1. Mg₂CdZnS₄ (magnesium cadmium zinc sulfide) [P4̄m2]: GGA-PBEsol formation enthalpy -1.07 eV atom⁻¹
2. In5AlP6 [P3m1]: GGA-PBEsol volume 24.5 Å³ per atom
3. Ga₅InP₃Sb₃ [P3m1]: PET-MAD-S 1.6+D3(BJ) (machine-learned potential) (remark: without LO-TO splitting) ω_max(Γ) 367 1/cm
4. Cd₄ZnSSe₄ [Imm2], applied [100]–[010] shear of +4.5%: MACE-MPA-0 (machine-learned potential) lowest ω_opt(Γ) (< 0 if imaginary) 32.48 1/cm
5. CaZn₅Te₆ (calcium zinc telluride) [P3̄1m]: GGA-PBEsol mean density of states in a window of roughly ±0.4 eV centred on EF 0.335 states/eV per atom
6. Y₈Si₅C [I4̄], -1.2% equibiaxial strain in (001): HSEsol volume 22.2 Å³ per atom
7. HfZrSi (hafnium zirconium silicide) [P6₃/mmc]: GGA-PBEsol lowest ω_opt(Γ) (< 0 if imaginary) 87.53 1/cm, phonon-limited in-plane resistivity ρab at room temperature 51.63 uOhm cm, ρc (phonon-limited, 300 K) 16.46 uOhm cm, electron-phonon interaction constant lambda 0.216, electron MFP at room temperature 9.444 nm
8. B4P2AsSb [P-4m2], -4.5% uniaxial strain along [001], other dimensions held: optB88-vdW theoretical band gap 0.51 eV
9. InAl2P3 [I-4m2], +3% uniaxial strain along [001], other dimensions held: DSH theoretical direct band gap 2.703 eV
10. Zn5SnSi [P4/mmm]: HISS volume 17.7 Å³ per atom
11. In3Ga4PAs6 [Cm]: HSE conduction-band effective mass 0.05 m_e
12. PtSe₂Br₆ [P1̄]: optB86b-vdW volume 30.5 Å³ per atom